Computed values

Formula, Space group, Case, Theory, Work function [eV]
AuTe2Cl (010) surface, Cmcm, "top layer Cl, then 2 Te", r2SCAN+rVV10, 6.3